Interstitial N next to a vacancy of Ru in Ru2Si (Pnma) (vacancy on the 4c Ru site whose nearest neighbor is Si at 2.44 Å, in a hole beside the vacant site) was studied in RPBE + defect scattering theory (remark: not checked against measurements), where its orientationally averaged specific residual resistivity (dilute limit) equals 67.6 μΩ cm per at.%.

Within LAK + defect scattering theory, interstitial C next to a vacancy of Al in Al6Re (Cmcm) (vacancy on the 8g Al site) (remark: not checked against measurements; only the initial slope, as a whole at.% may add far less) is found to have an orientationally averaged specific residual resistivity (dilute limit) of 83.7 μΩ cm per at.%.